At the BLYP level, a two-dimensional structure of WSTe [R3m] (1L nanosheet) (remark: doubtful) shows an ionization potential (IP) of 5.51 eV. At the WC level, a neutral phosphorus vacancy defect (Vac(P)) (next to 3 Ga and 1 In) in In2GaP2As [P3m1] (pure-element reservoirs, 24-atom supercell) (remark: doubtful: it includes the strain energy of another functional's geometry) shows a defect formation enthalpy ΔH_f of 2.52 eV. According to DFT-PBE, MnSe [R-3m] has a unit cell dimension a of 3.822 Å and a cell length c of 9.320 Å. According to PET-OMAD-S (machine-learned potential), an antimony atom occupying an arsenic lattice site (Sb(As)) (site 2 of 6) in In2GaAs3 [P3m1] (1 of 18 replaced) has a ΔE_sub of 0.47 eV. At the revPBE+D3 level, the ordered Ga0.5Al0.5P(11-20) surface [P3m1] (5.8 Å slab) (remark: doubtful: it includes the strain energy of another functional's geometry) shows a surface energy γ of 1.00 J/m2. At the DFT-PBE level, ordered Ta0.5Nb0.5Te4 [P422] (remark: doubtful: the k-mesh, or the interpolation on it, may be too coarse) shows a largest normal-mode wavenumber at the simulation cell's Brillouin-zone center of 208.2 cm⁻¹. At the DFT-PBEsol level, Si2COS [Cc] shows a unit cell dimension a of 9.319 Å, a b-axis lattice constant of 6.175 Å, a cell length c of 5.451 Å, a mass per unit volume of 2.465 g/cm^3, an average nearest-neighbor distance of 1.783 Å and a β (conventional cell) of 93.04 deg. At the DFT-r2SCAN level, the tetragonal lanthanum vanadate(1 1 0) surface [I41/amd] (7.9 Å slab) shows a surface energy γ of 0.77 J/m2. At the PET-MAD-S 1.6 (machine-learned potential) level, CsKSe3 [Cmc21] shows a ΔH_f of -0.99 eV/atom. According to DFT-PBE, the MgAl2(0 1 0) surface [Cmmm] (12.6 Å slab) has an average nearest-neighbor distance of 2.894 Å, a film thickness t from the outermost nuclear positions of 10.87 Å and a minimum interatomic distance of 2.828 Å. At the PBE0@PBE level, a two-dimensional structure of diphosphorus trisulfide [P-1] (1L nanosheet) shows an ionization potential (IP) of 6.61 eV. At the RPBE level, the (11-20) surface of GaAlNP [P3m1] (7.1 Å film) shows an ionization potential (IP) of 5.18 eV.